Calculated properties

orthorhombic Ti3Ni4Si4 [Immm, No. 71] | r²SCAN | formation energy: -0.80 eV per atom
monoclinic AgCuSnTe3 [Cc, No. 9] | r2SCAN+rVV10 | formation energy: -0.14 eV per atom
triclinic Cu16Zn7TiSn8Se24S8 [P1, No. 1] | r²SCAN | formation energy: -0.50 eV per atom
LiNbO3-type ZnTiO3 | HSE06 | formation energy: -2.50 eV per atom; vs observed: ZnTiO3 (R-3): formation enthalpy -309.1 kcal/mol (298 K)
InGeTe3 [P-31m] | r2SCAN+rVV10 | formation energy: -0.27 eV per atom
Ca3Ga2N4 [C2/c] | HSE06 | formation energy: -0.76 eV per atom
orthorhombic Cs2Pt3Se4 [Fmmm, No. 69] | r²SCAN | formation energy: -0.84 eV per atom
monoclinic Ca2CdAs2 [Cm, No. 8] | r2SCAN+rVV10 | formation energy: -1.12 eV per atom
rhombohedral CdGaSbS [R3m, No. 160] | HSE06+D3 | formation energy: -0.45 eV per atom
wurtzite CdS | r2SCAN+rVV10 | formation energy: -0.79 eV per atom; vs observed: formation enthalpy -162 kJ/mol (α (hexagonal), 298 K)
tetragonal ordered Cd0.5Zn0.5Te [I-42d, No. 122] | HSE06+D3 | formation energy: -0.50 eV per atom
monoclinic BaCa7Ge16O40 [Cm, No. 8] | r2SCANh | formation energy: -2.27 eV per atom
tetragonal Nb3S2 [I4/mmm, No. 139] | r2SCAN+D4 | formation energy: -0.89 eV per atom
orthorhombic ScHfB4 [Pmmm, No. 47] | r²SCAN | formation energy: -1.00 eV per atom
tetragonal LiAgGa2Te4 [I-4, No. 82] | HSE06 | formation energy: -0.58 eV per atom
trigonal TiNbAlC [P-3m1, No. 164] | r²SCAN | formation energy: -0.70 eV per atom